First-principles data

Formula	Symmetry	System	Method	Result
ZrRuAuZn	Pmmm	-	r²SCAN	volume 16.3 Å³ per atom
VNO5	P4/nmm	-	HSE06+D3	volume 10.5 Å³ per atom
Mg5CdPt4Au2	I4/mmm	-	GGA-PBEsol	volume 16.2 Å³ per atom
Fe2Si	P-3m1	+1.5% shear strain between [0001] and [11-20]	CHGNet 0.3.0 (machine-learned potential)	lowest optical phonon at the zone centre (negative if imaginary) 59.80 cm⁻¹
Rh	R-3m	-	SOGGA	lowest optical phonon at the zone centre (negative if imaginary) 126.3 cm⁻¹
Au3Cu2In	P-6m2	-	LDA	volume 15.7 Å³ per atom
HfZrTiTe6	R3	-	optB88-vdW	volume 30.7 Å³ per atom
HfPtNiCu	Pmmm	-	GGA-PBEsol	bulk modulus 198 GPa
AuGeAs2	C2/m	(100) in-plane biaxial strain of +3%	GGA-PBEsol	density of states within about 0.2 eV of the Fermi level 0.308 states/eV per atom; mean Fermi velocity 9.072 10⁵ m/s; energy relative to the unstrained cell 18.09 meV/atom; mean in-plane stress, positive in tension 4.620 GPa
Ba2HFI2	P-4m2	with the lattice vectors of Ba2HFBr2	r²SCAN	computed smallest direct gap 3.859 eV
Mg3ZrTi2Pd6	Immm	-	PET-OMAD-S (machine-learned potential)	formation energy -0.65 eV per atom
Mg2AgGaTe4	I-42m	+3% uniaxial strain along [001]	r²SCAN	energy relative to the unstrained cell 2.382 meV/atom; uniaxial stress, positive in tension 0.826 GPa